Simulation summary

Crystal & Space group & Case & Theory & Remark & Substitution energy [eV] \\
\hline
La4As2SbBi & P2/m & Lu substituting for La (next to 3 As, 2 Bi and 1 Sb), 1 in 16 & hybrid DFT (HSE06) & doubtful: it includes the strain energy of another functional's geometry & 0.71 \\
wurtzite-derived Mg₂PN₃ & - & Co_P center, 1-in-6 replacement & DFT-LDA & doubtful: it includes the strain energy of another functional's geometry & 5.11 \\
BaPd₆Sb₄ & P-6m2, no. 187 & Cd_Sb center (9-fold site), 1-in-12 replacement & DFT (r2SCAN) & - & 0.45 \\
LaIrAl₆ & P4/mmm, no. 123 & Ge_Al center (9-fold site), 1-in-24 replacement & PET-MAD-S 1.6 (machine-learned potential) & - & 0.54 \\
TaWMo₁₄ & P4/mmm, no. 123 & Hf_Mo center (site 3 of 5), 1-in-28 replacement & r2SCAN+SOC & doubtful: it includes the strain energy of another functional's geometry & -0.40 \\
europium(II) iodide & P2₁/c, no. 14 & Te_I center (4-fold site), 1-in-16 replacement & DFT (r2SCAN) & - & 1.07 \\
wurtzite-stannite Cu₂HgSiSe₄ & - & Fe_Hg center, 1-in-4 replacement & DFT-LDA & doubtful: it includes the strain energy of another functional's geometry & 0.76 \\
AgGa₂Se₄ & P-42m, no. 111 & Cu_Ag center, 1-in-4 replacement & DFT (r2SCAN) & - & -0.24 \\
Sn₃Pt₂S₁₀ & C2/m, no. 12 & Br_S center (site 1 of 5), 1-in-30 replacement & rVV10 & - & 0.06 \\
La₄Pt & I4/m, no. 87 & Zn_Pt center, 1-in-5 replacement & DFT (PBEsol) & - & 1.43 \\
Tl₂Pd₃Se₄ & Fmmm, no. 69 & In_Tl center, 1-in-8 replacement & DFT-LDA & doubtful: it includes the strain energy of another functional's geometry & 0.25 \\
Sc₂TiO₅ & Cmc2₁, no. 36 & Hf_Sc center (site 1 of 2), 1-in-12 replacement & DFT (PBEsol) & doubtful & 0.77 \\
MgLaCoAl₂ & P4/mmm, no. 123 & Cu_Co center, 1-in-8 replacement & r2SCAN+rVV10 & - & 0.86 \\
Ac₂FeN₃ & Immm, no. 71 & O_N center (next to 2 Fe), 1-in-18 replacement & DFT (r2SCAN) & - & -3.24 \\
chalcopyrite cadmium tin phosphide & - & Na_Cd center, 1-in-10 replacement & DFT (r2SCAN) & - & 0.92 \\
Nb₄ZnC₂P & P-6m2, no. 187 & Au_Zn center, 1-in-4 replacement & r2SCAN+D3(BJ)-ATM & - & -0.20 \\